* ordered GaSCl0.5I0.5 (Pmm2): LDA (remark: doubtful) directionally averaged hole effective mass (harmonic mean) 0.461 m_0
* BiGaWO6 (P312): PBEsol directionally averaged hole effective mass (harmonic mean) 0.559 m_0, VRH shear modulus G 61.69 GPa, modulus of elasticity (Hill average) 162.0 GPa, C11 267.5 GPa, C12 129.4 GPa, C13 98.48 GPa
* CuSiBiS (R3m): TASK directionally averaged hole effective mass (harmonic mean) 0.217 m_0, median energy of optical transitions 4.000 eV
* BaSiP2O8 (C2/m): mBJ (remark: doubtful) directionally averaged hole effective mass (harmonic mean) 2.485 m_0
* NaScAg2Cl6 (R3), at 6 GPa: LDA (remark: doubtful) directionally averaged hole effective mass (harmonic mean) 2.439 m_0
* Li3Hg2In3Se8 (P-4): LDA directionally averaged hole effective mass (harmonic mean) 0.317 m_0
* C2H5N11O2 (P-1), at 4.5 GPa: rVV10 (remark: doubtful) directionally averaged hole effective mass (harmonic mean) 6.369 m_0
* C4H6N2Se2Ge (Pmmn): r2SCAN (remark: doubtful) directionally averaged hole effective mass (harmonic mean) 1.343 m_0
* AgAlSe2O8 (C2/m), at 2 GPa: HSE06 (remark: doubtful) directionally averaged hole effective mass (harmonic mean) 4.685 m_0
* In3AlP2Sb2 (P-4m2): mBEEF directionally averaged hole effective mass (harmonic mean) 0.113 m_0
* ordered Mg0.5Zn0.25Hg0.25S0.25Se0.75 (Pm): LMBJ directionally averaged hole effective mass (harmonic mean) 0.485 m_0
* Sr3Bi2O4Te2 (R-3m): r²SCAN+D3(BJ) directionally averaged hole effective mass (harmonic mean) 0.258 m_0
* cubic double perovskite strontium aluminum niobate, +3.6% uniaxial strain along [111]: PBEsol (remark: doubtful: the result may have an error that comes from the set-up or the analysis) directionally averaged hole effective mass (harmonic mean) 1.174 m_0
* ScTaO4 (I41/a), at 20 GPa: r2SCAN (remark: doubtful) directionally averaged hole effective mass (harmonic mean) 1.486 m_0
* K2GaBSe4 (Ama2): PBEsol directionally averaged hole effective mass (harmonic mean) 0.853 m_0
* C12H16HgN2S8 (C2/m): LDA (remark: doubtful) directionally averaged hole effective mass (harmonic mean) 2.414 m_0
* Cd2TaN3 (C2/m), +0.8% uniaxial strain along [100]: PBEsol (remark: doubtful) directionally averaged hole effective mass (harmonic mean) 0.587 m_0
* ZnAl2HfN4 (I-42m): optPBE-vdW (remark: doubtful) directionally averaged hole effective mass (harmonic mean) 2.209 m_0
* KBe2BO3H2 (R32): PBEsol directionally averaged hole effective mass (harmonic mean) 1.932 m_0
* C2Br3N (Cmc21), at 3 GPa: rVV10 directionally averaged hole effective mass (harmonic mean) 1.072 m_0
* NaTlMnH6 (F-43m): rSCAN (remark: not the ground state; doubtful) directionally averaged hole effective mass (harmonic mean) 0.908 m_0
* BaP2O4H4 (Ccce), +0.5% uniaxial strain along [001]: r²SCAN+D3(BJ) directionally averaged hole effective mass (harmonic mean) 1.513 m_0
* NaLi2Rh3S6 (R-3): TASK directionally averaged hole effective mass (harmonic mean) 1.216 m_0
* SrIn2CdCl6 (R3): HLE16 (remark: doubtful) directionally averaged hole effective mass (harmonic mean) 6.447 m_0